Simulation summary

[DFT-PBEsol] SnSi2O6 [C222, No. 21], +1.2% strain applied along the [010] axis: E(ε) − E(0) = 0.375 meV atom⁻¹, uniaxial stress σ (positive in tension) = 0.616 GPa